{"formula": "the aqueous reaction HBr + InCl2(AsH2)(H2O) → AsH3 + InBrCl2(H2O)", "case": "undissociated molecules at 1 mol/L in pure water, no explicit solvent", "xc": "ωB97M-V/SMD//B3LYP-D4", "remark": "checked against only a few measurements", "Gibbs energy of reaction at 25 °C [kJ/mol]": -44.5, "electronic energy of reaction [kJ/mol]": -44.4}
{"formula": "process HF + SiH(OH)(SiH3)2 → SiHF(OH)(SiH3) + SiH4 in the aqueous phase", "case": "purely implicit solvation in pure water, undissociated molecules at 1 M", "xc": "r²SCAN-D4/SMD//B3LYP-D4", "remark": "checked against only a few measurements; the continuum hydrates HF too weakly", "Gibbs energy of reaction at 25 °C [kJ/mol]": -137.8}
{"formula": "the aqueous reaction SiF(NH2)3 + H2O → NH3 + SiF(OH)(NH2)2", "case": "undissociated molecules at 1 mol/L in pure water, no explicit solvent", "xc": "ωB97M-V/SMD//B3LYP-D4", "remark": "checked against only a few measurements", "Gibbs energy of reaction at 25 °C [kJ/mol]": -47.5, "electronic energy of reaction [kJ/mol]": -41.4}
{"formula": "process SiH2F(SiH3) + H2O → SiH2F(OH) + SiH4 in the aqueous phase", "case": "purely implicit solvation in pure water, undissociated molecules at 1 M", "xc": "r²SCAN-D4/SMD//B3LYP-D4", "remark": "checked against only a few measurements", "Gibbs energy of reaction at 25 °C [kJ/mol]": -114.8}
{"formula": "process Si(OH)2(NH2)(NHSiH3) + H2O → SiH3(NH2) + Si(OH)3(NH2) in the aqueous phase", "case": "purely implicit solvation in pure water, undissociated molecules at 1 M", "xc": "ωB97M-V/SMD//B3LYP-D4", "remark": "checked against only a few measurements", "Gibbs energy of reaction at 25 °C [kJ/mol]": -38.7, "electronic energy of reaction [kJ/mol]": -22.3}
{"formula": "process HF + GeH(SiH3)3 → GeHF(SiH3)2 + SiH4 in the aqueous phase", "case": "purely implicit solvation in pure water, undissociated molecules at 1 M", "xc": "ωB97M-V/SMD//B3LYP-D4", "remark": "checked against only a few measurements; the continuum hydrates HF too weakly", "Gibbs energy of reaction at 25 °C [kJ/mol]": -25.9, "electronic energy of reaction [kJ/mol]": -15.8}
{"formula": "process SiF2(OSiH3)2 + H2O → SiH3(OH) + SiF2(OH)(OSiH3) in the aqueous phase", "case": "purely implicit solvation in pure water, undissociated molecules at 1 M", "xc": "LC-ωPBE-D3(BJ)/SMD//B3LYP-D4", "remark": "checked against only a few measurements", "Gibbs energy of reaction at 25 °C [kJ/mol]": 9.4}
{"formula": "the aqueous reaction H2O + Si(SiH3)(OSiH3)3 → SiH3(OH) + Si(OH)(SiH3)(OSiH3)2", "case": "undissociated molecules at 1 mol/L in pure water, no explicit solvent", "xc": "ωB97M-V/SMD//B3LYP-D4", "remark": "checked against only a few measurements", "Gibbs energy of reaction at 25 °C [kJ/mol]": 8.2, "electronic energy of reaction [kJ/mol]": 21.7}
{"formula": "the aqueous reaction H2O + Ga(OH)2(OGaF(OH)(H2O))(H2O) → GaF(OH)2(H2O) + Ga(OH)3(H2O)", "case": "undissociated molecules at 1 mol/L in pure water, no explicit solvent", "xc": "r²SCAN-D4/SMD//B3LYP-D4", "remark": "checked against only a few measurements", "Gibbs energy of reaction at 25 °C [kJ/mol]": 39.3}
{"formula": "process H2O2 + Si(OH)3(SiH2OH) → H2O + Si(OH)3(OSiH2OH) in the aqueous phase", "case": "purely implicit solvation in pure water, undissociated molecules at 1 M", "xc": "DLPNO-CCSD(T)/CBS//B3LYP-D4 plus ωB97M-V/SMD solvation", "remark": "checked against only a few measurements", "Gibbs energy of reaction at 25 °C [kJ/mol]": -593.4}
{"formula": "process H2O2 + GeH(GeH3)2(SiH3) → H2O + Ge(OH)(GeH3)2(SiH3) in the aqueous phase", "case": "purely implicit solvation in pure water, undissociated molecules at 1 M", "xc": "DLPNO-CCSD(T)/CBS//B3LYP-D4 plus ωB97M-V/SMD solvation", "remark": "checked against only a few measurements", "Gibbs energy of reaction at 25 °C [kJ/mol]": -355.1}
{"formula": "the aqueous reaction H2O2 + Ge(OH)(GeH3)2(SiH3) → H2O + Ge(OH)(GeH3)2(OSiH3)", "case": "undissociated molecules at 1 mol/L in pure water, no explicit solvent", "xc": "ωB97M-V/C-PCM//B3LYP-D4", "remark": "checked against only a few measurements", "Gibbs energy of reaction at 25 °C [kJ/mol]": -442.0}